Computed values

Formula	System	Functional	Remark	¹¹⁵In NQCC (C_Q) [MHz]
amorphous-phase InGaZnO4	In atom (bonded to 6 O; 2.85 Å from the defect) at interstitial H (charge -1; as a hydroxyl; nearest metals Ga at 2.6 Å, Zn at 2.6 Å, Zn at 2.8 Å, In at 2.9 Å and In at 3.1 Å)	HSE06 on r2SCAN geometries	such values missed their lab check, which had only other elements; a learned potential made the glass; metals trap two of the electrons, and in HSE06 such forms are almost never as stable as charge +1	171